Simulation summary

At the PET-OMat-S+D3(BJ) (machine-learned potential) level, ordered GaTe0.5Se0.5 in P3m1 (remark: without LO-TO splitting) shows a top optical phonon of 285 cm-1.
At the PET-MAD-S 1.6+D3(BJ) (machine-learned potential) level, ScInN2 in C2/m (remark: without LO-TO splitting) shows a top optical phonon of 617 cm-1.
At the PET-OMAD-S+D3(BJ) (machine-learned potential) level, GaInSeTe in P3m1 (remark: without LO-TO splitting) shows a top optical phonon of 258 cm-1.
At the DFT-PBE level, CdInAlO4 in R3m (remark: without LO-TO splitting) shows a top optical phonon of 649 cm-1.
According to DFT-PBE, InAlO3 in R3m (remark: without LO-TO splitting) has a top optical phonon of 629 cm-1.
According to PET-OMAD-S (machine-learned potential), ordered Sc0.6In0.4N in C2/m (remark: without LO-TO splitting) has a top optical phonon of 574 cm-1.
According to PET-OMat-S (machine-learned potential), Pb6S3SeTe2 in P2/m (remark: without LO-TO splitting) has a top optical phonon of 177 cm-1.
At the DFT-PBE level, ZrTiSi2 in Pmn21 (remark: without LO-TO splitting) shows a top optical phonon of 419 cm-1.
According to DFT-PBEsol, In4GaSb5 in Imm2 (remark: without LO-TO splitting) has a top optical phonon of 204 cm-1.
According to DFT-PBEsol, In3NPAs in Imm2 (remark: without LO-TO splitting) has a top optical phonon of 398 cm-1.
According to DFT-PBEsol, ZrTi4N5 in C2/m (remark: without LO-TO splitting) has a top optical phonon of 608 cm-1.
At the PET-MAD-S 1.6 (machine-learned potential) level, Al3CuAg in P3m1 (remark: without LO-TO splitting) shows a top optical phonon of 332 cm-1.